Task: estimate the r²SCAN+rVV10 result for As2Te2S (R-3m).
Answer: enthalpy of formation -0.04 eV per atom

Task: estimate the r²SCAN+rVV10 result for LuPt2Cu3 (R3m).
Answer: magnetic moment 0.00 μB per atom